{"compound": "cubic MgN4Zr3", "space_group": "Pm-3m", "method": "PBEsol", "lowest optical phonon frequency at Γ (imaginary shown as negative) [1/cm]": 189.3}